DFT results

Crystal & Symmetry & System & Theory & Closest separation of the Al atom pair [Å] \\
\hline
triclinic Li$_{21}$Al$_{2}$Ga$_{12}$ & No. 1 & middle pair & PBEsol & 4.362 \\